Within DFT-r2SCAN, SrMgO4 (C2) is found to have a mean distance between the magnesium site and the 8 closest atoms of 2.276 Å.
Within DFT-r2SCAN, MgOF (C2/m) is found to have a mean distance between the magnesium site and the 8 closest atoms of 2.217 Å.